Calculated properties

Task: estimate the r²SCAN result for a tin dopant on an aluminum site in Ti₂AlC MAX phase in P6₃/mmc (doped with 5.56% tin).
Answer: average DOS within approximately ±0.4 eV of the Fermi level 0.368 states/eV per atom

Task: estimate the HSE12s result for Pt5Se9Te in P3m1.
Answer: average DOS within approximately ±0.4 eV of the Fermi level 0.184 states/eV per atom